gas-phase dissociative ionization e⁻ + Sn(NEtMe)3 → Sn(NEtMe)2 + NEtMe⁺ (rearranged) + 2 e⁻ | r2SCAN-D4//ωB97X-D3(BJ) (remark: not checked against measurements) | thermochemical reaction threshold ΔE(0 K): 6.13 eV
electron-impact fragmentation of RuCl2Br gas into the cation RuClBr⁺ and the atomic anion Cl⁻ | PBE0-D3(BJ)//ωB97X-D3(BJ) (remark: not checked against measurements) | thermochemical reaction threshold ΔE(0 K): 8.45 eV